amorphous ITZO (In:Zn:Sn = 44:37:19) / r²SCAN with HSE06's shift (remark: a learned potential made the glass) / refractive index (633 nm) 2.121
amorphous Zn0.69Sn0.31O1.31 / r²SCAN with HSE06's shift (remark: a learned potential made the glass) / refractive index (633 nm) 2.065
amorphous In0.9Sn0.1O1.55 / r²SCAN with HSE06's shift (remark: a learned potential made the glass) / refractive index (633 nm) 2.154
amorphous In2O3-SnO2-Ga2O3-ZnO (29.2 mol% In2O3, 19 mol% ZnO and 16.8 mol% Ga2O3, balance SnO2) / r²SCAN with HSE06's shift (remark: a learned potential made the glass) / refractive index (633 nm) 2.071
amorphous Si44H30C19O7 (ρ = 2.209 g/cm³) / r²SCAN with HSE06's shift (remark: a learned potential made the glass; this method failed a lab check: refractive index) / refractive index (633 nm) 2.632
amorphous Si52C38O10 (ρ = 2.305 g/cm³) / r²SCAN with HSE06's shift (remark: a learned potential made the glass; this method failed a lab check: refractive index) / refractive index (633 nm) 2.721
amorphous ZnO-GeO2-Ga2O3-SnO2 (26.7 mol% GeO2, 9.6 mol% SnO2 and 7 mol% Ga2O3, balance ZnO) / r²SCAN with HSE06's shift (remark: a learned potential made the glass) / refractive index (633 nm) 1.919
amorphous ZnO-In2O3-Ga2O3-ZrO2 (24.6 mol% In2O3, 16.2 mol% Ga2O3 and 8.5 mol% ZrO2, balance ZnO) / r²SCAN with HSE06's shift (remark: a learned potential made the glass) / refractive index (633 nm) 2.055
amorphous Si0.38N0.3H0.32 (ρ = 1.903 g/cm³) / r²SCAN with HSE06's shift (remark: a learned potential made the glass; this method failed a lab check: refractive index) / refractive index (633 nm) 1.975
amorphous Ga60Al22Sn18 oxide / r²SCAN with HSE06's shift (remark: a learned potential made the glass) / refractive index (633 nm) 1.888
amorphous In2O3-Al2O3-ZnO (20.6 mol% Al2O3 and 13.1 mol% ZnO, balance In2O3) / r²SCAN with HSE06's shift (remark: a learned potential made the glass) / refractive index (633 nm) 2.031
amorphous SnO2-Al2O3-Ga2O3 (20.3 mol% Al2O3 and 10.5 mol% Ga2O3, balance SnO2) / r²SCAN with HSE06's shift (remark: a learned potential made the glass) / refractive index (633 nm) 1.934